First-principles data

r2SCAN+rVV10 gives a surface O atom (bonded to 3 Si; 3.6 Å below the adsorbate-free surface's top heavy atom) beside intact adsorbed BF3 on dehydrated a-SiO2 surface carrying free OH groups (1.4 per nm²) alongside strained, exposed Si atoms (θ = 0.69 nm⁻²) (remark: one small patch, and a learned potential made the glass; the surface is metastable, as it has a lower form; at best metastable, as a reacted form is lower) a distance from O to its nearest bonded Si neighbour of 1.73 angstrom and a largest bonded O–Si distance of 1.93 angstrom.